Computed values

r2SCAN+rVV10 run on amorphous GeSe2, reaction Ge-Se + H2S → Ge-SH + H-Se of one molecule with one Ge-Se bond, at one 2.4 Å bond picked for a low transition state, with the attacked Ge bonded to 4 Se, and the leaving Se to 2 Ge at an angle of 81° to the bond, in the product (remark: a learned potential made the glass) finished: distance from the attacked Ge to the leaving Se = 3.75 Å, distance from the attacked Ge to the molecule's S = 2.22 Å, distance from the molecule's S to the transferred H = 4.61 Å, distance from the leaving Se to the transferred H = 1.50 Å